PtReSe2Te2, 2D form by r²SCAN => DOS near E_F (about ±0.2 eV) 0.449 states/eV per atom
WNb3Ta4 (P4/mmm) by GGA-PBEsol => DOS near E_F (about ±0.2 eV) 1.217 states/eV per atom